Calculated properties

compound	symmetry	case	functional	result
NaNiO2	P21/c	(010)-oriented surface, thickness t = 7.5 Å	HISS	total magnetic moment per atom 0.25 μ_B/atom
WRu5Al4	P4/mmm	-	PBEsol	lowest zone-center optical phonon frequency (negative if imaginary) 73.72 cm⁻¹